Simulation summary

Crystal & Space group & Case & Theory & Remark & Result & experimental value \\
\hline
TaNb3P4 & C2 & - & PET-OMat-S (machine-learned potential) & - & formation energy -0.97 eV/atom & - \\
Ga3InTeSe3 & P3m1, no. 156 & Br substitutional on Te, -0.75% biaxial strain in the (0001) plane (indexed on the ordered cell), 1 in 4 & PBE+D3(BJ) & - & lattice constant a 3.883 Å; lattice constant c 16.41 Å; mean distance from the doped site to its 3 nearest neighbours 2.658 Å; change in volume per atom -0.588 % & - \\
rock-salt TiN & Fm-3m & (001) surface, 10.4 Å film & PBE & - & work function 2.75 eV & TiN (Fm-3m): work function = 4.7 eV \\
Zn2CuAg (110) & P4/mmm, no. 123 & d_slab = 6.4 Å & PBE & doubtful & density of states within about 0.2 eV of the Fermi level 0.385 states/eV per atom & - \\